## W5As4 (I4/m)
optPBE-vdW results
mean density of states in a window of roughly ±0.2 eV centred on EF: 0.405 states/eV per atom

## tetragonal intermetallic TaMo3 (P4/mmm), neutral tantalum-on-molybdenum antisite defect (Ta_Mo) (site 2 of 4), molybdenum-rich, 32 atoms/cell
GGA-PBEsol results
defect formation energy: -0.10 eV

## tetragonal strontium iridium indium antimonide Sr2Ir4InSb3 (P-4m2), neutral iridium-site vacancy (V_Ir) (site 3 of 3), supercell of 40 atoms
r²SCAN results
mean outward NN displacement Δr around the defect: -0.061 Å
largest displacement of a host atom: 0.139 Å

## trigonal Bi2Sb4SeTe8 (P3m1)
HSE06+D3(BJ) results
calculated width of the largest electronic gap close to EF: 0.469 eV
calculated ε(lowest unoccupied) − ε(highest occupied): 0.469 eV